Calculations on monoclinic MnZn$_{11}$Ga [Cm, monoclinic] with DFT-r2SCAN yield a mean separation ⟨d⟩ between gallium and its 11 closest neighbors of 2.842 Å and a mean separation ⟨d⟩ between zinc and its 11 closest neighbors of 2.753 Å.